First-principles data

Crystal & Space group & System & Functional & Result \\
\hline
LiRhF$_{4}$ & P2$_{1}$/c & temperature: 300 & Boltzmann equation in PET-MAD, on a structure that the potential relaxed and DFT didn't & mean LTC at 300 K (phonon Boltzmann equation, machine-learned force field) 5.46 W/mK; κ$_{ph}$ at 300 K along the most thermally conductive direction, from the BTE using a machine learning potential (MLP) 7.75 W/mK; MLIP-BTE phonon thermal conductivity at 300 K, minimised over all directions 3.09 W/mK; MLIP-based Boltzmann-transport lattice thermal conductivity anisotropy (highest/lowest direction) at 300 K 2.51; average isotopically pure lattice thermal conductivity at 300 K (BTE, machine-learning potential) 5.47 W/mK; mean relative phonon linewidth at 300 K (BTE, machine-learning potential) 3.5 % \\
LiCu2VS4 & Fmm2 & temperature: 300 & Boltzmann equation in PET-MAD, on a structure that the potential relaxed and DFT didn't & mean LTC at 300 K (phonon Boltzmann equation, machine-learned force field) 5.87 W/mK; average isotopically pure lattice thermal conductivity at 300 K (BTE, machine-learning potential) 5.91 W/mK; mean relative phonon linewidth at 300 K (BTE, machine-learning potential) 2.1 %; proportion of lattice thermal conductivity due to interband phonon tunnelling at 300 K (Boltzmann transport, machine-learned interatomic potential) 3 %; fractional four-phonon scattering rate Γ$_{4}$/Γ$_{tot}$ of heat-carrying phonons at 300 K from the Boltzmann transport equation (BTE) using an ML interatomic potential 14 %; Λ$_{50}$ at 300 K (phonon BTE, MLIP) 44.5 nm \\